When RbCsC2N2 [Pm] (1 + 1 superlattice) is calculated with HSE06+BSE, the lowest direct exciton binding energy is 2.567 eV, the lowest optically allowed excitonic transition energy is 4.530 eV, the energy at which optical absorption first reaches 10 per micrometre is 4.481 eV, the R at 589 nm is 6.464 % and the refractive index at 589 nm is 1.682.
We ran G0W0+BSE on TiGeO4 [I41/amd] and found that its lowest direct exciton binding energy is 0.493 eV and its refractive index at 589 nm including excitonic effects is 2.443.
When GaRbS2 [Ama2] is calculated with HSE06+BSE, the lowest direct exciton binding energy is 0.940 eV and the refractive index at 589 nm including excitonic effects is 2.067.
We ran HSE06+BSE on yttrium fluoroselenide [C2/m] and found that its lowest direct exciton binding energy is 0.412 eV and its refractive index at 589 nm including excitonic effects is 2.386.
We ran HSE06+BSE on ScRbS2 [R3m] and found that its lowest direct exciton binding energy is 0.504 eV, its lowest optically allowed excitonic transition energy is 3.051 eV and its refractive index at 589 nm including excitonic effects is 2.594.
When a nanosheet of ZrSeHI is calculated with HSE06+BSE, the lowest direct exciton binding energy is 0.746 eV and the lowest optically allowed excitonic transition energy is 1.915 eV.